DFT results

second intermediate in the aqueous cleavage of the Zn-O bond of Zn(OH)(H2O)2-OSn(OH)3 (a cluster model of an oxide of In, Ga, Zn or Sn, such as IGZO or ITO) by HF2⁻, 3 further explicit waters, etchant at 1 mol/L, a path on which the metal first binds the new group; at this point: with the bond whole and a new group other than water on the metal by ωB97M-V/SMD//B3LYP-D4 -> Wiberg bond index of the Zn–O bond to the leaving group 0.14